First-principles data

Q: What does r2SCAN+rVV10 give for the (20-1) surface of GdIn6GaSe20 (space group P2)?
A: The surface energy is 0.13 J/m2.

Q: What does r2SCAN meta-GGA give for Nb5As6 (space group P63/mmc)?
A: The total magnetic moment per atom is 0.00 μB/atom.

Q: What does r2SCAN meta-GGA give for Nb4Rh17Te4 (space group C222)?
A: The modulus of rigidity (G) is 58 GPa and the Young's modulus E is 149 GPa.

Q: What does r2SCAN meta-GGA give for AlHfF7 (space group P21/c)?
A: The density is 5.45 g/cm³, the ΔE vs. competing phases is 6 meV per atom and the cohesive energy is 5.77 eV/atom.

Q: What does derived from r2SCAN, and from the RPA on the lowest face (on RPBE's orbitals, with r2SCAN's relaxation) give for YZrPd2 (space group Amm2)?
A: The product of shear modulus and interatomic spacing divided by the surface energy in the random phase approximation is 5.2.

Q: What does HSE06 hybrid DFT give for MoGa2 (space group P6222)?
A: The theoretical Eg is 0.00 eV.

Q: What does r2SCAN+rVV10 give for Na2SiAs2 (space group Ibam)?
A: The modulus of rigidity (G) is 12 GPa and the Young's modulus E is 31 GPa.

Q: What does r2SCAN+U give for Sr14Ni7O27 (space group Immm)?
A: The modulus of rigidity (G) is 62 GPa and the Young's modulus E is 158 GPa.

Task: estimate the RPBE result for LiYTe5 (space group Cmcm) (compare: mixture).
Answer: GGA-RPBE atomic volume 38.01 Å³ per atom and energy of formation E_f at the RPBE level -0.718 eV/atom

Task: estimate the r2SCAN meta-GGA result for Ni3InAs (space group Pbcm).
Answer: density 8.88 g/cm³, ΔE vs. competing phases 24 meV per atom, cohesive energy 4.06 eV/atom and electronic DOS g(EF) 0.49 per eV per atom

Q: What does band alignment in G0W0 (on r2SCAN's bands) give for InN (110) (space group Pm-3n)?
A: The ionization energy (G0W0) is 5.90 eV and the depth of the G0W0 conduction band minimum below the vacuum level at the most stable surface is 5.20 eV.
Measurements on InN (P63mc) find an electron affinity of 5.8 eV (approximate).

Q: What does r2SCAN meta-GGA give for Ag7V8O24 (space group P2)?
A: The enthalpy of formation is -1.87 eV/atom.